Calculated properties

With DFT-HSE06, we obtain for cubic Rh2ZnO4 (space group Fd-3m) a calculated band gap of 2.9 eV. Experiment gives it a band gap of 2.1 eV (normal spinel, approximate value, ligand-field gap).
Calculations on tetragonal GaZnTlSe4 (space group I-4) with DFT-HSE06 yield a calculated band gap of 1.4 eV.
With DFT-HSE06, we obtain for monoclinic SbSCl (space group C2/m) a calculated band gap of 2.1 eV.
Calculations on ScCr3Se4S2 (space group P-1) with DFT-HSE06 yield a calculated band gap of 0.7 eV.
Calculations on orthorhombic K2Se3 (space group Cmc21) with r2SCAN+rVV10 yield a calculated band gap of 0.9 eV.
Calculations on Na2ZnPb (space group Cmcm) with r2SCAN+rVV10 yield a calculated band gap of 0.0 eV.
Calculations on Cu3Ga3Se4Br4 (space group I222) with DFT-HSE06 yield a calculated band gap of 2.0 eV.
Calculations on triclinic Al7ScMg5Si5N18 (space group P1) with DFT-HSE06 yield a calculated band gap of 4.7 eV.
With DFT-PBE, we obtain for tetragonal NiCa2B2N2 (space group P-4m2) a calculated band gap of 0.0 eV.
With DFT-HSE06, we obtain for tetragonal AlAgSiSe4 (space group I-4) a calculated band gap of 3.1 eV.
With DFT-HSE06, we obtain for trigonal Ga2SiF6 (space group P-3m1) a calculated band gap of 5.7 eV.
Calculations on cubic Na2CsSb (space group Fm-3m) with r2SCAN+rVV10 yield a calculated band gap of 1.1 eV.